First-principles data

## ZrTiAgIn (P4mm), at the lattice parameters of ZrTiCuIn
WC results
density of states within about 0.2 eV of the Fermi level: 0.763 states/eV per atom

## Ba2IrNiO6 (Fm-3m), (001) in-plane biaxial strain of +1%
GGA-PBEsol results
remark: doubtful: two programs disagree under PBEsol
density of states within about 0.2 eV of the Fermi level: 0.338 states/eV per atom
mean in-plane stress, positive in tension: 2.016 GPa

## Sn2TaS3Te3 (P3m1)
r²SCAN results
density of states within about 0.2 eV of the Fermi level: 0.535 states/eV per atom

## HfTaNbC3 (Imm2), uniaxial [100] strain of -1%
DFT-LDA results
density of states within about 0.2 eV of the Fermi level: 0.303 states/eV per atom

## MgIn2P2 (P63/mmc)
r²SCAN results
density of states within about 0.2 eV of the Fermi level: 0.035 states/eV per atom

## BaSc2As2 (I4/mmm)
optB86b-vdW results
density of states within about 0.2 eV of the Fermi level: 1.009 states/eV per atom

## LaGe2 (I41/amd), at the lattice parameters of LaSi2
r²SCAN results
density of states within about 0.2 eV of the Fermi level: 0.416 states/eV per atom

## Lu2C (P-3m1)
HSE results
density of states within about 0.2 eV of the Fermi level: 0.448 states/eV per atom
mean Fermi velocity: 2.855 10⁵ m/s

## TaSi2 (Fddd)
WC results
density of states within about 0.2 eV of the Fermi level: 0.271 states/eV per atom

## Mo2RhCu (Pmmm), at the lattice parameters of Mo2RhPt
GGA-PBEsol results
density of states within about 0.2 eV of the Fermi level: 0.726 states/eV per atom
mean Fermi velocity: 4.187 10⁵ m/s

## 2H-Au, uniaxial [11-20] strain of +0.5%
GGA-PBEsol results
density of states within about 0.2 eV of the Fermi level: 0.298 states/eV per atom
mean Fermi velocity: 12.87 10⁵ m/s

## CsCl-type CoGa
WC results
density of states within about 0.2 eV of the Fermi level: 0.707 states/eV per atom
mean Fermi velocity: 2.475 10⁵ m/s

## Hf3RuCd2 (P4/mmm)
PBEsol+SOC results
density of states within about 0.2 eV of the Fermi level: 0.728 states/eV per atom

## B2 RhAl (Pm-3m), uniaxial [110] strain of -1%
LDA (VWN) results
density of states within about 0.2 eV of the Fermi level: 0.310 states/eV per atom
mean Fermi velocity: 5.252 10⁵ m/s

## Ti2WAl5 (Pmm2)
GGA-PBEsol results
density of states within about 0.2 eV of the Fermi level: 0.572 states/eV per atom
shear modulus (Hill average): 74.77 GPa
Young's modulus (Hill average): 188.6 GPa
Poisson's ratio (Hill average): 0.261
longitudinal speed of sound in a polycrystal: 6.432 km/s
transverse speed of sound in a polycrystal: 3.656 km/s

## Mg2Cu3Zn3 (Amm2)
GGA-PBEsol results
density of states within about 0.2 eV of the Fermi level: 0.219 states/eV per atom